Simulation summary

Task: estimate the r2SCAN+rVV10 result for a film of Ta2AlC(0001) on AlN(0001)A (remark: this method failed a lab check: work of separation).
Answer: W_sep 4.60 J m-2

Q: What does r2SCAN give for Mn2Fe3Si (P4/nmm)?
A: The bulk modulus K is 136 GPa.

Q: What does r2SCAN+rVV10 with HSE06 band edges give for P42/mnm SnO2(100) on F-43m ZnS(110)?
A: The valence band step from ZnS to SnO2 is -1.80 eV and the conduction band step from ZnS to SnO2 is -2.35 eV.

Q: What does r2SCAN+rVV10 give for a film of NaCl(100) on SrCN2(11-20), coincidence cell 3?
A: The W_sep is 0.390 J m-2, the shortest nearest-neighbor distance across the interface is 2.40 Å and the potential step due to the interface dipole is 0.417 eV.

Task: estimate the r2SCAN+rVV10 result for a film of ZrPtGe(100) on CaO(100).
Answer: shortest nearest-neighbor distance across the interface 2.14 Å and potential step due to the interface dipole 3.02 eV

Task: estimate the r2SCAN+rVV10 result for a film of BeS(110) on ZnSe(110).
Answer: W_sep 0.169 J m-2, shortest nearest-neighbor distance across the interface 3.39 Å and potential step due to the interface dipole -0.0423 eV

Task: estimate the r2SCAN result for the (110) face of Sc6In2N (Fm-3m).
Answer: surface formation energy 1.46 J m-2

Q: What does r2SCAN+rVV10 with HSE06 band edges give for Ag(111) on top of ZnO(11-20) (remark: this method failed a lab check: a barrier's change between two metals on one substrate)?
A: The Φ_Bn is 0.434 eV and the Φ_Bp is 2.09 eV.
Experiment gives Ag on ZnO a Schottky barrier for electrons of 0.8 eV ((0001) face, chemically cleaned, air-exposed, C-V).

Task: estimate the r2SCAN+rVV10 result for Im-3m Mo(100) on R-3 Y6WO12(01-12).
Answer: shortest nearest-neighbor distance across the interface 1.92 Å and potential step due to the interface dipole 0.434 eV

Q: What does r2SCAN+rVV10 with HSE06 band edges give for TaAs(001) on top of CaTiO3(010) (remark: this method failed a lab check: a barrier's change between two metals on one substrate)?
A: The Φ_Bn is 0.367 eV and the Φ_Bp is 3.56 eV.

Q: What does r2SCAN+rVV10 with HSE06 band edges give for Pd2Si(10-10) on top of V2O5(001) (remark: this method failed a lab check: a barrier's change between two metals on one substrate)?
A: The Φ_Bn is 0.300 eV and the Φ_Bp is 2.53 eV.

Task: estimate the r2SCAN+rVV10 with HSE06 band edges result for In(101) on top of ZnTe(111)B, coincidence cell 2 (remark: this method failed a lab check: a barrier's change between two metals on one substrate).
Answer: Φ_Bn 1.42 eV and Φ_Bp 0.614 eV
Experiment gives In on ZnTe a Schottky barrier for holes of 1 eV (film, 1e+18 carriers per cm³, p-type, N-doped, diode ideality factor near 2, capacitance-voltage).

Q: What does r2SCAN+rVV10 give for a film of Al(111) on cubic C(111), coincidence cell 4?
A: The shortest nearest-neighbor distance across the interface is 2.05 Å.

Q: What does r2SCAN+rVV10 with HSE06 band edges give for Fm-3m Mg2Si(110) on Cmce BaSiN2(010)?
A: The valence band step from BaSiN2 to Mg2Si is 1.30 eV and the conduction band step from BaSiN2 to Mg2Si is -2.30 eV.

Task: estimate the r2SCAN result for Hf6Al2O (Fm-3m).
Answer: mass per unit volume 11.42 g cm⁻³, energy above the lowest-energy combination of other phases 88 meV atom⁻¹, cohesive energy E_c 6.15 eV per atom and DOS at the Fermi level 0.05 per eV per atom

Task: estimate the r2SCAN+rVV10 with HSE06 band edges result for SiO2(100) (P41212) grown on monoclinic HfO2(10-1).
Answer: valence band step from HfO2 to SiO2 -0.278 eV and conduction band step from HfO2 to SiO2 1.61 eV